First-principles data

## MgAg2GeSe4 (space group I-4)
GGA-PBEsol results
electron effective mass m*: 0.07 m_0

## rhombohedral CsInC2S6 (space group R-3)
TASK results
remark: doubtful
electron effective mass m*: 0.79 m_0